Calculated properties

1. BaRh5P2 in Immm: DFT (r2SCAN) shear modulus 62 GPa, modulus of elasticity in tension 164 GPa
2. Sn₄TeS₃ in Pm: DFT (r2SCAN) shear modulus 16 GPa, modulus of elasticity in tension 40 GPa
3. NiAg₂Sr₂O₂Se₂ in I4/mmm: DFT (r2SCAN) shear modulus 41 GPa, modulus of elasticity in tension 104 GPa
4. Ge₄TeSe₃ in R3m: r2SCAN+rVV10 shear modulus 23 GPa, modulus of elasticity in tension 58 GPa
5. zincochromite (zinc chromite): r2SCAN+U shear modulus 79 GPa, modulus of elasticity in tension 209 GPa
6. Cu₅Rh₅La₂ in Pmmm: DFT (r2SCAN) shear modulus 60 GPa, modulus of elasticity in tension 159 GPa
7. A15 AuZr₃: r2SCAN+rVV10 shear modulus 58 GPa, modulus of elasticity in tension 151 GPa
8. Y2InSn3 in Cmmm: DFT (r2SCAN) shear modulus 30 GPa, modulus of elasticity in tension 77 GPa
9. BaPrBi in I4/mmm: DFT (r2SCAN) shear modulus 16 GPa, modulus of elasticity in tension 41 GPa
10. Y₂Te in I4/mmm: DFT (PBEsol) shear modulus 32 GPa, modulus of elasticity in tension 82 GPa
11. Ga₃RhY₄ in Pmm2: DFT (r2SCAN) shear modulus 28 GPa, modulus of elasticity in tension 75 GPa
12. GeO2 in Pa-3: DFT (r2SCAN) shear modulus 171 GPa, modulus of elasticity in tension 426 GPa [expt.: GeO2 (amorphous): shear modulus = 18.7 GPa (glass, listed for glass transition range), Young's modulus = 43 GPa]
13. Ag₂Se (silver(I) selenide) in Pnma: r2SCAN+rVV10 shear modulus 16 GPa, modulus of elasticity in tension 46 GPa
14. Pt₆HfSc in P6₃/mmc: DFT (r2SCAN) shear modulus 97 GPa, modulus of elasticity in tension 256 GPa
15. SnIn₂Lu in P4/mmm: DFT (r2SCAN) shear modulus 20 GPa, modulus of elasticity in tension 55 GPa
16. Sc₆AsS₃ in P2₁/m: DFT (r2SCAN) shear modulus 49 GPa, modulus of elasticity in tension 125 GPa
17. L12 Ni₃Mn in Pm3̄m: DFT (r2SCAN) shear modulus 100 GPa, modulus of elasticity in tension 254 GPa
18. Ir₅Ta in Cmmm: r2SCAN+rVV10 shear modulus 220 GPa, modulus of elasticity in tension 548 GPa
19. CoTe (cobalt(II) telluride) in P6₃/mmc: DFT (r2SCAN) shear modulus 45 GPa, modulus of elasticity in tension 114 GPa
20. CoEr₂Ge₂ in C2/m: DFT (r2SCAN) shear modulus 62 GPa, modulus of elasticity in tension 153 GPa
21. ScCdRbTe₃ in Cmcm: r2SCAN+rVV10 shear modulus 15 GPa, modulus of elasticity in tension 38 GPa
22. Sr2Ca2Sb2O in I4/mmm: r2SCAN+rVV10 shear modulus 36 GPa, modulus of elasticity in tension 88 GPa
23. Li₂CaSiO₄ (lithium calcium silicate) in I4̄2m: r2SCAN+rVV10 shear modulus 63 GPa, modulus of elasticity in tension 158 GPa
24. Ra₂MnO₆H₆ in P2₁/c: r2SCAN+U shear modulus 16 GPa, modulus of elasticity in tension 42 GPa
25. MgNd₂ in Cmcm: r2SCAN+rVV10 shear modulus 20 GPa, modulus of elasticity in tension 52 GPa
26. NdFe2P2 in I4/mmm: DFT (r2SCAN) shear modulus 55 GPa, modulus of elasticity in tension 139 GPa
27. ZnSc₄ in C2/m: DFT (r2SCAN) shear modulus 34 GPa, modulus of elasticity in tension 87 GPa
28. HgAg₂SI₂ in Cmc2₁: DFT (r2SCAN) shear modulus 6 GPa, modulus of elasticity in tension 17 GPa
29. Ga₅CoSc₃ in Amm2: DFT (r2SCAN) shear modulus 64 GPa, modulus of elasticity in tension 157 GPa
30. Cr₂Al₄Zn₃O₁₂ in C2/m: r2SCAN+U shear modulus 101 GPa, modulus of elasticity in tension 261 GPa
31. MoNb₂Ti₃ in P2₁/m: DFT (r2SCAN) shear modulus 45 GPa, modulus of elasticity in tension 123 GPa
32. Sn₄AgRu in I4/mcm: r2SCAN+rVV10 shear modulus 45 GPa, modulus of elasticity in tension 117 GPa